{"compound": "Y2In5Sn", "space_group": "Pbam, no. 55", "method": "r2SCAN meta-GGA", "Y 4d electron count per atom (filled states)": 2.3, "EF-referenced center of mass of the occupied Y 4d partial DOS [eV]": -2.39, "In 5s electron count per atom (filled states)": 1.1, "EF-referenced center of mass of the occupied In 5s partial DOS [eV]": -5.50, "In 5p electron count per atom (filled states)": 1.9, "EF-referenced center of mass of the occupied In 5p partial DOS [eV]": -3.28}
{"compound": "Tl3Ca2US6", "space_group": "C2/m, no. 12", "method": "r2SCAN+rVV10", "S 3p electron count per atom (filled states)": 4.7, "S 3p-band center vs. VBM (occupied states) [eV]": -1.96}
{"compound": "α-Cu(IO3)2", "method": "r2SCAN meta-GGA", "Cu 3d electron count per atom (filled states)": 9.2, "Cu 3d-band center vs. VBM (occupied states) [eV]": -1.84, "I 5p electron count per atom (filled states)": 2.2, "I 5p-band center vs. VBM (occupied states) [eV]": -5.64, "O 2p electron count per atom (filled states)": 4.9, "O 2p-band center vs. VBM (occupied states) [eV]": -3.08}
{"compound": "Ca2CuZn4Ga3", "space_group": "P-4m2, no. 115", "method": "r2SCAN meta-GGA", "Ga 4p electron count per atom (filled states)": 3.4, "EF-referenced center of mass of the occupied Ga 4p partial DOS [eV]": -2.48}
{"compound": "Y2IrPt3Al4", "space_group": "P-4m2, no. 115", "method": "r2SCAN meta-GGA", "Al 3p electron count per atom (filled states)": 2.2, "EF-referenced center of mass of the occupied Al 3p partial DOS [eV]": -3.55}
{"compound": "TbPuPBr2", "space_group": "P3m1, no. 156", "method": "r2SCAN+rVV10", "Br 4p electron count per atom (filled states)": 5.2, "EF-referenced center of mass of the occupied Br 4p partial DOS [eV]": -4.63}
{"compound": "Ta3VSe6", "space_group": "P6322", "method": "r2SCAN meta-GGA", "Ta 5d electron count per atom (filled states)": 4.1, "EF-referenced center of mass of the occupied Ta 5d partial DOS [eV]": -3.18, "V 3d electron count per atom (filled states)": 3.8, "EF-referenced center of mass of the occupied V 3d partial DOS [eV]": -2.22, "Se 4p electron count per atom (filled states)": 4.4, "EF-referenced center of mass of the occupied Se 4p partial DOS [eV]": -4.25}
{"compound": "brannerite-type MnV2O6", "space_group": "C2/m", "method": "r2SCAN+U", "Mn 3d electron count per atom (filled states)": 5.1, "Mn 3d-band center vs. VBM (occupied states) [eV]": -2.89, "V 3d electron count per atom (filled states)": 2.9, "V 3d-band center vs. VBM (occupied states) [eV]": -4.76, "O 2p electron count per atom (filled states)": 4.8, "O 2p-band center vs. VBM (occupied states) [eV]": -3.92}